DFT results

1. La3ONS2 (C2/m): r2SCAN bulk modulus B 69 GPa
2. Sr7ZrSi6O21 (R-3): r2SCAN bulk modulus B 89 GPa